{"formula": "non-crystalline Ge-Ta-O (cation ratio Ge:Ta = 60:40)", "xc": "r²SCAN+rVV10", "remark": "a learned potential made the glass; this method failed its lab check; its conductivities tend to be low", "Allen–Feldman (AF) thermal conductivity at T = 300 K [W/(m·K)]": 0.576, "thermal diffusivity coefficient at 300 K [mm²/s]": 0.284}
{"formula": "non-crystalline gallium-germanium-tellurium (5 at.% Ga, 18 at.% Ge and 77 at.% Te)", "xc": "r²SCAN+rVV10", "remark": "a learned potential made the glass; this method failed its lab check; its conductivities tend to be low", "harmonic (Allen-Feldman) thermal conductivity at 100 K [W/(m·K)]": 0.122, "harmonic (Allen-Feldman) thermal conductivity at 150 K [W/(m·K)]": 0.126, "harmonic (Allen-Feldman) thermal conductivity at 200 K [W/(m·K)]": 0.127, "harmonic (Allen-Feldman) thermal conductivity at 250 K [W/(m·K)]": 0.128, "harmonic (Allen-Feldman) thermal conductivity at 400 K [W/(m·K)]": 0.129, "harmonic (Allen-Feldman) thermal conductivity at 500 K [W/(m·K)]": 0.129}
{"formula": "non-crystalline Si26.1La10Ti2.3O41.3N20.3", "xc": "HSE06", "remark": "a learned potential made the glass", "calculated electronic band gap taking tail states into account [eV]": 3.563}
{"formula": "non-crystalline gallium-germanium-tellurium-selenium (11 at.% Ga, 19 at.% Ge, 58 at.% Te and 12 at.% Se)", "xc": "r²SCAN+rVV10", "remark": "a learned potential made the glass", "harmonic vibrational heat capacity per unit mass at 500 K [kJ/(kg K)]": 0.235, "harmonic vibrational heat capacity per unit mass at 600 K [kJ/(kg K)]": 0.236}
{"formula": "non-crystalline germanium-arsenic-selenium (6 at.% Ge, 19 at.% As and 75 at.% Se)", "xc": "r²SCAN+rVV10", "remark": "a learned potential made the glass", "ρ [g/cm^3]": 4.327, "modulus of elasticity [GPa]": 14.268, "average coordination number": 2.313, "mean bond length ⟨d⟩ [Å]": 2.397, "formation energy per atom [eV/atom]": -0.026}
{"formula": "non-crystalline germanium-arsenic-antimony-selenium (15 at.% Ge, 5 at.% As, 7 at.% Sb and 73 at.% Se)", "xc": "r²SCAN with HSE06's shift", "remark": "a learned potential made the glass", "refractive index at 1550 nm": 2.705}
{"formula": "amorphous Sb27Si19Se54", "xc": "r²SCAN+rVV10", "remark": "a learned potential made the glass; this method failed its lab check; its conductivities tend to be low", "harmonic (Allen-Feldman) thermal conductivity at 600 K [W/(m·K)]": 0.128}
{"formula": "non-crystalline Si-Al-O (cation ratio Si:Al = 59:41)", "xc": "HSE06", "remark": "a learned potential made the glass", "calculated electronic band gap taking tail states into account [eV]": 5.825}